{"compound": "gas-phase ion-pair dissociation e⁻ + HfCl(NH2)3 → Hf(NH2)3⁺ + Cl⁻ + e⁻", "method": "ωB97M-V//ωB97X-D3(BJ)", "remark": "not checked against measurements", "reaction threshold energy from thermochemistry at 0 K [eV]": 7.73}
{"compound": "gas-phase reaction GaBr3(NHMe2) → GaBr3 + HNMe2", "method": "r2SCAN-D4//PBE0-D3(BJ)", "remark": "this method missed its lab check", "ΔH_diss(298 K) of the bond [kJ/mol]": 146.2}
{"compound": "*NHNH → *NHN + *H over Rh(111)", "method": "RPBE//rev-vdW-DF2", "remark": "not checked against measurements", "ΔE_rxn (species adsorbed separately) [eV]": -0.27}
{"compound": "the reaction C2H6* → C2H5* + H* on Si-terminated C54-TiSi2(111)", "method": "rev-vdW-DF2", "transition-state C–H bond length for the bond being broken [Å]": 1.84, "absolute value of the transition-state imaginary frequency, frozen slab [cm-1]": 296, "transition-state net Bader charge of the adsorbate [e]": -0.69, "ZPE difference between transition state and initial state [eV]": -0.14}
{"compound": "OH-terminated amorphous SiO2 (4.1 OH nm⁻²)", "system": "reaction BuCCH → C6H9* + H* (by C-H scission, opening one of the surface's Si-O bonds; BuCCH = 1-hexyne), A = 1.45 nm², P = 10 Pa", "method": "transition-state theory on rev-vdW-DF2//r2SCAN+rVV10", "remark": "this method missed its lab check on sticking probabilities; a higher saddle may lie on the way; one patch of a glass that a learned potential made; the product can fall back, so it assumes a further step that takes 1 s; the slab has a lower form; with estimated vibrations", "log10 of the net rate per site in s⁻¹ at 150 °C, ignoring competing reactions": -15.4, "log10 of the net rate per site in s⁻¹ at 250 °C, ignoring competing reactions": -13.8, "log10 of the net rate per site in s⁻¹ at 350 °C, ignoring competing reactions": -13.9, "log10 of the net rate per site in s⁻¹ at 450 °C, ignoring competing reactions": -13.9}
{"compound": "a-Nb2O5", "system": "reaction Nb-O + H2O → Nb-OH + H-O of one molecule with one Nb-O bond, at one 1.86 Å bond picked for a low transition state and for a low product, with the attacked Nb bonded to 5 O, and the leaving O to 2 Nb at an angle of 110° to the bond, before the molecule comes", "method": "r2SCAN+rVV10", "remark": "a learned potential made the glass", "attacked-Nb Bader charge [e]": 2.80, "net Bader charge on the departing O [e]": -1.09}
{"compound": "non-crystalline In–Ga–Zn oxide with [In]:[Ga]:[Zn] = 1:2:1", "system": "H atom (neighbours Zn at 1.72 Å (which has 4 O); nearest O at 2.29 and 2.31 Å) with the most spin in its sphere at interstitial H (charge 0; as H on metal; nearest metals Zn at 1.7 Å, Ga at 2.3 Å, Ga at 2.6 Å, Ga at 2.9 Å and Ga at 3.0 Å)", "method": "LAK on r2SCAN geometries", "remark": "a learned potential made the glass; this form is never the stable one in HSE06", "spin-up minus spin-down s-electron count in the atomic PAW sphere [electrons]": 0.264}
{"compound": "GaN (gallium nitride)", "space_group": "P6_3mc", "system": "Sn_N at the (0001) I1 stacking fault, net charge -1 e", "method": "HSE06 on r2SCAN geometries", "remark": "not checked against measurements", "dopant segregation energy at the site closest to the fault plane, taken from the side of the polar fault with the lower dopant energy, negative values meaning segregation is favored [eV]": -0.071}
{"compound": "sinoite (Si2N2O)", "system": "O antisite on the N site complexed with an O antisite on the N site, most stable configuration of each charge state", "method": "HSE", "remark": "not checked against measurements", "lowest principal value of the elastic dipole tensor for q = -2, EF = E_VBM (positive = expansive) [eV]": 1.2, "intermediate principal double-force moment of the defect (elastic dipole, positive = expansive), charge -2, Fermi level at the top of the valence band [eV]": 9.5, "largest principal elastic dipole component, q = -2, Fermi level referenced to and set at the VBM (positive sign for lattice dilation) [eV]": 16.1}
{"compound": "surface reaction CH2C* + O* ⟶ CHC* + OH* on the W(110) slab", "method": "optB88-vdW//rev-vdW-DF2", "remark": "the same calculation in rev-vdW-DF2 missed its lab check; a lower path, on which other bonds change too, may exist", "activation energy relative to the separately adsorbed reactants [eV]": 1.55}
{"compound": "Ti:Hf0.5Zr0.5O2 in the antipolar Pbca phase, 6.25 cation% Ti", "system": "epitaxially strained to the (001) plane of the polar phase at -2% biaxial strain, in its own lowest-energy orientation, single Hf15Zr15Ti2O64 SQS", "method": "r2SCAN+rVV10", "remark": "not checked against measurements", "computed E_gap (counting any defect levels) [eV]": 3.39}
{"compound": "a free-standing (001) film of 6 cation layers cut from monoclinic (P21/c) HfO2", "system": "2×1 cell, bare, doped with 2 Gd for Hf and 1 O vacancy per 53 Å² cell, dopants in the middle layers", "method": "one-shot HSE06 on r2SCAN+rVV10 orbitals and geometries", "remark": "not checked against measurements; the doped film is only metastable", "ΔE_sol (host + bixbyite Gd2O3 → doped host + monoclinic HfO2) [eV per Gd]": 0.805}
{"compound": "reactant complex of the gas-phase insertion TiCpCl3 + SiCl2 → Ti(SiCl3)CpCl2", "system": "multiplicity = 1", "method": "ωB97X-D3(BJ)", "ΔS(298 K, 1 bar) relative to separated reactants [J/(mol K)]": -177.6, "Hirshfeld group charge Q of the atoms originating from the first reactant [e]": 0.13}
{"compound": "free-standing (001) slab of polar orthorhombic (Pca21) ZrO2 with 6 cation layers", "system": "c is the polar axis, NH on O sites at 2 per 27 Å² on each surface, faces assigned from the as-cleaved polarization", "method": "HSE06 on r2SCAN+rVV10 geometries", "remark": "not checked against measurements; the film left that phase as it relaxed, and what it became depends on the search; rough, as the bare film leaves this phase", "ΔE per O → NH substitution vs. the bare slab (NH3 in, H2O out, negative if favorable) [eV]": 1.016}
{"compound": "rearranged model of amorphous InGaZnO4 with OH termination in which chlorine replaces 1.7 OH groups per square nanometer", "system": "surface unit cell of 1.16 nm²", "method": "r2SCAN+rVV10", "remark": "from a provisional projection; one patch of a glass that a learned potential made", "average ICOHP of the Cl-Ga bonds for added Cl coordinated to 1 Ga [eV]": -7.01, "⟨ICOBI⟩(Cl–Ga), added Cl, CN_Ga = 1": 0.87}
{"compound": "In-Ga-O in the amorphous phase (In:Ga at. ratio 3:1)", "system": "In atom (with a share of the trapped electrons; neighbours O at 2.05, 2.12 and 2.13 Å; nearest metal In at 2.84 Å; 2.87 Å from the defect) at interstitial H (charge -1; as a hydroxyl; nearest metals In at 2.6 Å, In at 2.7 Å, In at 2.8 Å, In at 2.9 Å and In at 3.1 Å)", "method": "LAK ΔSCF on r2SCAN geometries", "remark": "not checked against measurements; a learned potential made the glass; it may ionize in a larger cell; metals trap two of the electrons, and in HSE06 such forms are almost never as stable as charge +1; without the cell's charged background, about 0.2 eV higher per unit of positive charge", "EB(In 3d) − ⟨EB(In 3d, defect-free film)⟩ [eV]": -0.62}
{"compound": "non-crystalline In–Ga–Zn oxide with [In]:[Ga]:[Zn] = 10:1:1", "system": "O atom (bonded to 3 In and 1 Ga; 3.90 Å from the defect) at an O vacancy holding two H (charge +2; as one H on metal and a hydroxyl; the missing O was bonded to 3 In and 1 Zn; nearest metals In at 1.9 Å, In at 2.3 Å, Zn at 2.6 Å, In at 2.8 Å and In at 3.4 Å)", "method": "r²SCAN", "remark": "such values missed their lab check; a learned potential made the glass", "electric quadrupole coupling constant C_Q of the O-17 nucleus [MHz]": -3.12, "electric field gradient asymmetry parameter": 0.78}
{"compound": "amorphous In-Ga-Zn oxide (In:Ga:Zn = 5:1:3)", "system": "Zn atom (bonded to 4 O; 3.96 Å from the defect) at interstitial H (charge -1; as H on metal; nearest metals Zn at 1.7 Å, Ga at 1.7 Å, Zn at 2.8 Å, Zn at 2.9 Å and Ga at 3.1 Å)", "method": "HSE06 on r2SCAN geometries", "remark": "such values missed their lab check; a learned potential made the glass; usually not the lowest form at this charge; includes a lasting rearrangement of the glass; the sign means little, as η is near 1", "⁶⁷Zn C_Q [MHz]": -16.5}
{"compound": "WOCl2(ads) → WCl2(ads) + O(ads) on Si-terminated tetragonal WSi2(112)", "method": "r2SCAN+rVV10//rev-vdW-DF2", "remark": "the same calculation in rev-vdW-DF2 missed its lab check", "activation energy (Ea) relative to the adsorbed reactant state [eV]": 0.69}
{"compound": "cubic diamond (C)", "system": "substitutional H dopant", "method": "r2SCAN with HSE06 band edges", "remark": "this method missed its lab check on levels", "0–0 transition energy for electron capture starting from charge state 0 [eV]": 2.77, "dFC (electron capture, initial charge state 0) [eV]": 0.14, "⟨ħω⟩ (e⁻ capture, initial q = 0) [meV]": 122, "lower bound to the Huang-Rhys S factor for electron capture at a centre in charge state 0": 1.2, "classical ΔEb for nonradiative electron capture at charge 0 [eV]": 12.14, "free-to-bound emission linewidth at 300 K (electron capture in charge state 0) [eV]": 0.31}
{"compound": "rhombohedral Sb2Te3", "space_group": "R-3m", "system": "interstitial Na", "method": "HSE", "nearest-neighbour distance dNN of Na (neighbour: Te), charge +1 [Å]": 3.03}
{"compound": "monoclinic HfO2", "space_group": "P2_1/c", "system": "F incorporated on the O sublattice complexed with S incorporated on the O sublattice, charge +1, on the O site with 3 Hf at 2.04 to 2.14 Å, atom: Hf with 5 O at 2.07 to 2.16 Å, 1 F at 2.32 Å and 1 S at 2.38 Å, 2.3 Å from the defect", "method": "r2SCAN ΔSCF", "remark": "such values missed their lab check, which had only other elements; the frozen core may make Hf's shifts 10 to 20% too large", "Hf 4f core-level binding energy shift from the defect-free crystal [eV]": 0.18, "initial-state term of ΔEB(Hf 4f) (defective minus perfect crystal) [eV]": 0.34, "core-hole screening component of the hafnium 4f XPS chemical shift vs. the defect-free crystal [eV]": -0.16}
{"compound": "CNH adsorbed on the Co/Si termination of CoSi(100)", "method": "RPBE//rev-vdW-DF2", "remark": "the same calculation in rev-vdW-DF2 missed its lab check", "reaction energy to form it from the gases CH4, NH3 and H2 [eV]": 2.12}
{"compound": "SiO2 on a Si(001) substrate", "system": "Si dangling bond (backed by three Si, a model of the Pb1 centre) with added O near the interface, z = 0.7 Å into Si, with z = 0 at interface 2", "method": "HISS", "remark": "one site in one model; the site was built around H, so may be tight; a lower structure may be missing; the passivant also bonds to other atoms; the defect moves or rebonds away from this site; a nearby site is lower; not checked against measurements", "energy released on binding a free O atom, with the defect in charge state 0 both before and after [eV]": 5.71, "dissociation energy to release a free O atom with the Fermi level at midgap of Si (positive if bound) [eV]": 5.71, "BE relative to gas-phase atomic O (EC − EF = 0 in Si, positive = favorable binding) [eV]": 5.58}